[transition-state theory on optB88-vdW//r2SCAN+rVV10 (no better than guessing on published processes)] clean Cu(111) vs. amorphous HfO2 with 6.7 OH/nm², initial uptake of HfI4 after the inhibitor 3-hexyne (100 Pa; a full layer wherever it stays), precursor pressure of 10 Pa (remark: r2SCAN+rVV10 missed its lab check on sticking probabilities; first steps on ideal surfaces, not a film's selectivity; one patch of a glass that a learned potential made; this approach missed its lab check on selectivity; uptake on Cu(111) is rough; uptake on HfO2 may be too high): log10 of the relative uptake rate on Cu(111) versus HfO2 at 150 °C = 0.0, log10 of the relative uptake rate on Cu(111) versus HfO2 at 250 °C = 0.0, log10 of the relative uptake rate on Cu(111) versus HfO2 at 350 °C = -0.8